Calculated properties

MgAl2SnO6 [P-3m1] | PBE+D3(BJ) (remark: doubtful: the gap is so narrow that the bands may be crossed or inverted) | computed min. direct gap: 0.048 eV
alpha-PtO2 [P-3m1] | LDA | softest optical mode frequency at q = 0 (negative if unstable): 526.1 1/cm
Ge5Si3 [P3m1], at 4 GPa | GFN1-xTB (tight binding) (remark: without LO-TO splitting) | highest optical phonon frequency at Γ: 468 1/cm
ZrTiO4 [I-4m2], uniaxial strain ∥ [001]: -3% | PBE | m_h* (harmonic average over directions): 2.362 mₑ | total energy per atom referenced to zero strain: 4.756 meV atom⁻¹ | σ (uniaxial, tension positive): -3.734 GPa
layered perovskite LiLaNb2O7 [I-4m2] | revPBE | computed band gap: 1.57 eV
Nb3V3As2 [R32], uniaxial strain ∥ [11-20]: +0.8% | PBE | lattice parameter along the a axis: 7.012 Å | lattice constant c: 8.550 Å | calculated density: 7.914 g/cm3 | average nearest-neighbor distance: 2.539 Å | d_min(As–first shell): 2.718 Å | longest As–neighbour distance in the first coordination sphere: 2.814 Å
Hf3SnO8 [P-43m] | LDA | atomic volume: 10.6 Å^3/atom
Y2BiNbO7 [Imma] | PBE | m_h* (harmonic average over directions): 2.499 mₑ